Calculated properties

PbS (lead sulfide) (#216) / r2SCAN+SOC / energy difference ΔE vs. the rock salt (B1) structure 257.8 meV per atom
rock salt silver chloride, P21/m before relaxation / MACE-MPA-0 (machine-learned potential) / energy difference ΔE vs. the rock salt (B1) structure 0.00 meV per atom
NiAs-type magnesium selenide / DFT-PBE / energy difference ΔE vs. the rock salt (B1) structure 6.69 meV per atom
zinc blende ZnO / DFT-HSE06 (remark: doubtful: it includes the strain energy of another functional's geometry) / energy difference ΔE vs. the rock salt (B1) structure -136.0 meV per atom
CsCl-type lithium iodide / DFT-PBEsol / energy difference ΔE vs. the rock salt (B1) structure 272.0 meV per atom